{"formula": "K2TaNbO6", "sg": "P4/mmm", "case": "Va_{O}⁰ defect (next to 1 Nb and 1 Ta), 30-atom simulation cell, with respect to the elemental phases", "xc": "PBEsol", "remark": "doubtful: the cell, or its vacuum, may be too small for this result", "ΔEf [eV]": 5.7}
{"formula": "PdPtTe2", "sg": "P-3m1", "case": "(11-20) surface, 10.5 Å film", "xc": "WC", "average DOS within approximately ±0.2 eV of the Fermi level [states/eV per atom]": 0.587}
{"formula": "Ba4BiP", "sg": "Cmcm", "xc": "PBEsol", "average DOS within approximately ±0.4 eV of the Fermi level [states/eV per atom]": 0.618}
{"formula": "W2MoSi6", "sg": "Immm", "xc": "PET-OMAD-S (machine-learned potential)", "formation enthalpy [eV per atom]": -0.5}
{"formula": "Ni (nickel)", "case": "Zn_{Ni} defect, site fraction 1/27", "xc": "PBE", "remark": "doubtful", "total magnetization of the cell [μ_B]": 15.65}
{"formula": "Sr2CaO3", "sg": "P-3m1", "case": "-2.4% in-plane biaxial strain, (0001)-oriented (pseudocubic {111})", "xc": "PBE", "unit cell dimension a [Å]": 3.508, "unit cell dimension c [Å]": 8.943}
{"formula": "TiTaSi4", "sg": "Amm2", "xc": "PBEsol", "mean atomic volume [Å³ per atom]": 14}
{"formula": "TaPbS2", "sg": "P63/mmc", "xc": "revPBE", "remark": "doubtful", "average DOS within approximately ±0.4 eV of the Fermi level [states/eV per atom]": 0.307}